Simulation summary

According to GGA-PBE, the trigonal B2PSb(11-20) surface [P3m1] (film thickness 5.2 Å) has an average distance from each atom to its closest neighbor of 1.987 Å, a separation of the film's two opposite outermost atomic planes of 4.046 Å and a closest atom–atom distance of 1.857 Å. At the GGA-PBE level, an ultrathin sheet of In6Te5S shows an average distance from each atom to its closest neighbor of 2.760 Å, a vertical height h between the lowest and highest atoms of 5.686 Å, a lattice parameter a of 7.419 Å, an average distance from Te to its 3 nearest neighbors of 2.869 Å and an average distance from S to its 3 nearest neighbors of 2.582 Å. At the GGA-PBE level, the tetragonal La4BiSb(100) surface [I4mm] (film thickness 7.0 Å) shows an average distance from each atom to its closest neighbor of 3.324 Å, a separation of the film's two opposite outermost atomic planes of 5.873 Å and a closest atom–atom distance of 3.245 Å. According to rev-vdW-DF2, an ultrathin sheet of orthorhombic CoPI [Pca21] (1-layer) (remark: doubtful: the cells may differ in a second way, such as a distortion that only some of them made, so their differences needn't come from the stated change) has an average distance from each atom to its closest neighbor of 2.243 Å, a lattice parameter a of 5.453 Å and a unit-cell edge length b of 6.051 Å. At the r²SCAN level, the orthorhombic ZrS2(100) surface [Pca21] (film thickness 9.6 Å) shows an average distance from each atom to its closest neighbor of 2.467 Å, a separation of the film's two opposite outermost atomic planes of 8.559 Å and a closest atom–atom distance of 2.342 Å. According to GGA-PBEsol, the cubic ZrOS(001) surface [P213] (film thickness 11.4 Å) has an average distance from each atom to its closest neighbor of 2.176 Å, a separation of the film's two opposite outermost atomic planes of 9.776 Å and a closest atom–atom distance of 1.895 Å. According to GGA-PBEsol, the tetragonal Y2O2Te(100) surface [I4/mmm] (film thickness 9.7 Å) has an average distance from each atom to its closest neighbor of 2.374 Å, a separation of the film's two opposite outermost atomic planes of 7.778 Å and a closest atom–atom distance of 2.074 Å. At the GGA-PBEsol level, the tetragonal CoAgAl2(110) surface [P4/mmm] (film thickness 8.1 Å) shows an average distance from each atom to its closest neighbor of 2.490 Å, a separation of the film's two opposite outermost atomic planes of 6.201 Å and a closest atom–atom distance of 2.331 Å. At the GGA-PBE level, the beta-MnO2(100) surface (film thickness 6.7 Å) (remark: not the ground state) shows an average distance from each atom to its closest neighbor of 1.856 Å, a separation of the film's two opposite outermost atomic planes of 6.242 Å and a closest atom–atom distance of 1.827 Å. According to r2SCAN+rVV10, an ultrathin sheet of tetragonal GeO [P4/nmm] (3-layer slab) has an average distance from each atom to its closest neighbor of 2.056 Å, a vertical height h between the lowest and highest atoms of 10.76 Å and an avg. interlayer spacing of 4.334 Å. At the rev-vdW-DF2 level, an ultrathin sheet of tetragonal MnFeTe2 [P-4m2] (4-layer slab) shows an average distance from each atom to its closest neighbor of 2.573 Å, a vertical height h between the lowest and highest atoms of 23.05 Å and an avg. interlayer spacing of 6.471 Å. At the GGA-PBEsol level, the cubic ReSTe(001) surface [F-43m] (film thickness 5.0 Å) shows an average distance from each atom to its closest neighbor of 2.445 Å, a separation of the film's two opposite outermost atomic planes of 3.316 Å and a closest atom–atom distance of 2.297 Å. At the GGA-PBEsol level, the (001) surface of AuSn2 [Pbca] (17.7 Å film) shows an average distance from each atom to its closest neighbor of 2.719 Å, a separation of the film's two opposite outermost atomic planes of 15.55 Å and a closest atom–atom distance of 2.695 Å. At the GGA-PBE level, the B2 KCl(110) surface [Pm-3m] (film thickness 13.6 Å) shows an average distance from each atom to its closest neighbor of 3.289 Å, a separation of the film's two opposite outermost atomic planes of 10.86 Å and a closest atom–atom distance of 3.257 Å. At the GGA-PBEsol level, the (110) surface of RuNiAl2 [P4/mmm] (8.4 Å film) shows an average distance from each atom to its closest neighbor of 2.479 Å, a separation of the film's two opposite outermost atomic planes of 6.320 Å and a closest atom–atom distance of 2.414 Å. According to GGA-PBE, the orthorhombic Ti2NiSn(100) surface [Ama2] (film thickness 4.6 Å) has an average distance from each atom to its closest neighbor of 2.505 Å, a separation of the film's two opposite outermost atomic planes of 3.032 Å and a closest atom–atom distance of 2.344 Å. According to rev-vdW-DF2, an ultrathin sheet of orthorhombic SnS [Pnma] (1-layer) has an average distance from each atom to its closest neighbor of 2.585 Å, a vertical height h between the lowest and highest atoms of 2.946 Å, a lattice parameter a of 4.053 Å and a unit-cell edge length b of 4.200 Å. At the GGA-PBEsol level, the tetragonal FeCoNi(100) surface [I4mm] (film thickness 4.9 Å) shows an average distance from each atom to its closest neighbor of 2.345 Å, a separation of the film's two opposite outermost atomic planes of 3.530 Å and a closest atom–atom distance of 2.262 Å. At the r²SCAN level, the rhombohedral CdZnSSe(11-20) surface [R3m] (film thickness 8.0 Å) shows an average distance from each atom to its closest neighbor of 2.412 Å, a separation of the film's two opposite outermost atomic planes of 7.088 Å and a closest atom–atom distance of 2.258 Å. According to GGA-PBEsol, the rhombohedral AuSbTe2(11-20) surface [R3m] (film thickness 6.2 Å) has an average distance from each atom to its closest neighbor of 2.772 Å, a separation of the film's two opposite outermost atomic planes of 4.240 Å and a closest atom–atom distance of 2.674 Å. According to GGA-PBE, the zinc-blende InSb(110) surface (film thickness 11.7 Å) has an average distance from each atom to its closest neighbor of 2.858 Å, a separation of the film's two opposite outermost atomic planes of 9.936 Å and a closest atom–atom distance of 2.839 Å. According to r²SCAN, the monoclinic ordered Hf0.5Zr0.5Se2(010) surface [P21/m] (film thickness 4.0 Å) has an average distance from each atom to its closest neighbor of 2.533 Å, a separation of the film's two opposite outermost atomic planes of 3.651 Å and a closest atom–atom distance of 2.472 Å. According to GGA-PBEsol, the orthorhombic TiGeSi(110) surface [F222] (film thickness 4.2 Å) has an average distance from each atom to its closest neighbor of 2.502 Å, a separation of the film's two opposite outermost atomic planes of 3.229 Å and a closest atom–atom distance of 2.496 Å. At the GGA-PBEsol level, the cubic MnS(001) surface [Fm-3m] (film thickness 14.9 Å) (remark: not the ground state) shows an average distance from each atom to its closest neighbor of 2.445 Å, a separation of the film's two opposite outermost atomic planes of 12.60 Å and a closest atom–atom distance of 2.416 Å. According to GGA-PBE, the monoclinic SnPbSi3CGe4(010) surface [Cm] (film thickness 7.8 Å) has an average distance from each atom to its closest neighbor of 2.273 Å, a separation of the film's two opposite outermost atomic planes of 7.471 Å and a closest atom–atom distance of 1.785 Å. At the r²SCAN level, the hexagonal MgTe(10-10) surface [P6422] (film thickness 14.2 Å) shows an average distance from each atom to its closest neighbor of 2.768 Å, a separation of the film's two opposite outermost atomic planes of 11.83 Å and a closest atom–atom distance of 2.702 Å. According to r²SCAN, the rhombohedral RuCuAl4(11-20) surface [R-3m] (film thickness 8.1 Å) has an average distance from each atom to its closest neighbor of 2.452 Å, a separation of the film's two opposite outermost atomic planes of 6.254 Å and a closest atom–atom distance of 2.406 Å. According to DFT-LDA, the orthorhombic ordered W0.5Mo0.5N(100) surface [Pnnm] (film thickness 4.9 Å) has an average distance from each atom to its closest neighbor of 2.065 Å, a separation of the film's two opposite outermost atomic planes of 3.635 Å and a closest atom–atom distance of 2.055 Å. At the GGA-PBEsol level, the monoclinic RuCoSi2(001) surface [P21] (film thickness 4.6 Å) shows an average distance from each atom to its closest neighbor of 2.340 Å, a separation of the film's two opposite outermost atomic planes of 3.041 Å and a closest atom–atom distance of 2.272 Å. According to GGA-PBE, a (111) slab of PdAl2 (about 14 Å thick, with germanium in place of the outermost aluminum) has an average distance from each atom to its closest neighbor of 2.547 Å, a vertical height h between the lowest and highest atoms of 11.71 Å and a minimum distance d_min from a substitution site to any atom in the rest of the slab of 2.530 Å. According to GGA-PBEsol, the orthorhombic ordered Mg0.25Zn0.75O(010) surface [Amm2] (film thickness 7.8 Å) has an average distance from each atom to its closest neighbor of 1.884 Å, a separation of the film's two opposite outermost atomic planes of 6.872 Å and a closest atom–atom distance of 1.838 Å. According to GGA-PBEsol, the thortveitite-type Cd2As2O7(110) surface (film thickness 16.4 Å) has an average distance from each atom to its closest neighbor of 1.809 Å, a separation of the film's two opposite outermost atomic planes of 15.52 Å and a closest atom–atom distance of 1.700 Å.